DFT results

Compound & Space group & Case & Method & Remark & Result \\
\hline
A15 Fe & Pm-3n & - & DFT (PBEsol) & doubtful: two programs disagree under PBEsol & spin polarization around the Fermi energy 55.96 % \\
orthorhombic iron metagermanate & Pmma, no. 51 & at the lattice parameters of CuGeO$_{3}$ & r2SCAN+rVV10 & - & spin polarization around the Fermi energy -88.98 %; largest atomic spin magnetic moment 3.509 μ_B \\
hexagonal vanadium iron antimonide VFeSb & P6$_{3}$/mmc, no. 194 & uniaxial strain ∥ [1$\bar{1}$00]: +3% & MS-PBEl & doubtful & spin polarization around the Fermi energy 16.85 %; largest atomic spin magnetic moment 1.140 μ_B \\
orthorhombic Ni$_{2}$Ta$_{4}$S$_{7}$O$_{5}$ & Amm2, no. 38 & - & r2SCAN+rVV10 & doubtful & spin polarization around the Fermi energy 13.52 % \\
tetragonal Fe-Pd-Pt compound FePdPt$_{2}$ & P4/mmm, no. 123 & uniaxial strain ∥ [110]: +1.5% & N12 & doubtful & spin polarization around the Fermi energy -49.49 % \\
cubic Mn-Co-Sn compound Mn$_{2}$CoSn & F$\bar{4}$3m, no. 216 & - & hybrid DFT (HSE06) & doubtful: the run may have ended in a false, metastable or unconverged electronic or spin state & spin polarization around the Fermi energy -19.98 %; largest atomic spin magnetic moment 4.030 μ_B \\
cubic cobalt iron silicide Co$_{2}$FeSi & Fm$\bar{3}$m, no. 225 & uniaxial strain ∥ [001]: -3.6% & DFT (r2SCAN) & doubtful & spin polarization around the Fermi energy 35.37 % \\
tetragonal Mn-Ag-Zn-In compound MnAgZnIn & P4mm, no. 99 & - & hybrid DFT (HSE06) & - & spin polarization around the Fermi energy -10.71 %; largest atomic spin magnetic moment 4.329 μ_B \\
rhombohedral hafnium tantalum molybdenum oxide HfTa$_{2}$MoO$_{6}$ & R3, no. 146 & - & DFT (r2SCAN) & - & spin polarization around the Fermi energy 42.08 % \\
Au2CrO2 & P-3m1 & +1% biaxial strain in the (0001) plane, other dimensions held & hybrid DFT (HSE06) & - & spin polarization around the Fermi energy 75.25 %; largest atomic spin magnetic moment 2.603 μ_B; strain energy 2.652 meV/atom; average in-plane stress (tensile positive) 3.304 GPa \\
cubic strontium aluminum iron oxide Sr$_{6}$AlFeO$_{2}$ & Fm$\bar{3}$m, no. 225 & - & DFT (PBEsol) & - & spin polarization around the Fermi energy -44.75 %; VRH shear modulus G 24.85 GPa; Young's modulus E in the Hill approximation 61.93 GPa; highest Γ-point phonon frequency of the simulation cell 300.5 1/cm; Poisson's ratio (Hill) 0.246; polycrystalline P-wave velocity 4.263 km/s \\
hexagonal Mn-Nb-Al compound MnNbAl & P6$_{3}$/mmc, no. 194 & at the lattice parameters of TiNbAl & DFT-LDA & - & spin polarization around the Fermi energy -16.13 %; largest atomic spin magnetic moment 2.596 μ_B \\
tetragonal Ti-Cu-Ga compound Ti$_{2}$Cu$_{3}$Ga & P4/mmm, no. 123 & at the lattice parameters of Ti$_{2}$Ru$_{3}$Ga & revTPSS & - & spin polarization around the Fermi energy 9.33 %; largest atomic spin magnetic moment 0.463 μ_B \\
monoclinic Hf-Mn-Fe-Al compound HfMnFe$_{6}$Al$_{4}$ & C2/m, no. 12 & - & DFT (PBEsol) & - & spin polarization around the Fermi energy -14.22 %; VRH shear modulus G 108.0 GPa; Young's modulus E in the Hill approximation 273.0 GPa; highest Γ-point phonon frequency of the simulation cell 388.8 1/cm; Poisson's ratio (Hill) 0.264; polycrystalline P-wave velocity 6.546 km/s \\
cubic ordered Co$_{2}$Si$_{0.75}$Ge$_{0.25}$ & Pm$\bar{3}$m, no. 221 & - & DFT (r2SCAN) & doubtful & spin polarization around the Fermi energy -61.08 %; largest atomic spin magnetic moment 0.626 μ_B; mixing enthalpy with respect to Fm$\bar{3}$m Co$_{2}$Si and Fm$\bar{3}$m Co$_{2}$Ge 0.031 meV/atom \\
trigonal Rh-Ni-Ga compound Rh$_{3}$NiGa$_{2}$ & P$\bar{3}$m1, no. 164 & - & DFT (PBEsol) & doubtful: two programs disagree under PBEsol & spin polarization around the Fermi energy -22.15 % \\
cubic Hf-Mn-Ru compound Hf$_{2}$MnRu & Fm$\bar{3}$m, no. 225 & at the lattice parameters of Ta$_{2}$MnRu & DFT (PBEsol) & doubtful & spin polarization around the Fermi energy -23.10 % \\
CoGe2 & P-62m & - & DFT (PBEsol) & doubtful & spin polarization around the Fermi energy -26.45 % \\
hexagonal Mn-Ga-Sn compound MnGa$_{2}$Sn$_{6}$ & P$\bar{6}$2m, no. 189 & - & DFT (PBEsol) & not the ground state; doubtful & spin polarization around the Fermi energy -13.25 % \\
hexagonal titanium bismuth selenide TiBiSe$_{2}$ & P$\bar{6}$m2, no. 187 & - & hybrid DFT (HSE06) & - & spin polarization around the Fermi energy 32.12 %; largest atomic spin magnetic moment 0.783 μ_B \\
FeAuBi3 & P21/m & - & hybrid DFT (HSE06) & - & spin polarization around the Fermi energy 6.62 %; largest atomic spin magnetic moment 3.022 μ_B \\
monoclinic NiTa$_{2}$S$_{2}$O$_{4}$ & Cm, no. 8 & - & DFT (PBEsol) & doubtful & spin polarization around the Fermi energy -13.37 %; highest Γ-point phonon frequency of the simulation cell 803.4 1/cm \\
orthorhombic Mn-Co-Cd-In compound MnCo$_{4}$Cd$_{2}$In & Pmmm, no. 47 & at the lattice parameters of MnCo$_{4}$Al$_{2}$In & DFT (PBEsol) & doubtful & spin polarization around the Fermi energy -7.56 % \\
CoPdCu2N & P4/mmm & -4.5% biaxial strain in the (001) plane, other dimensions held & AM05 & - & spin polarization around the Fermi energy -52.13 %; largest atomic spin magnetic moment 1.156 μ_B; average in-plane stress (tensile positive) -26.09 GPa \\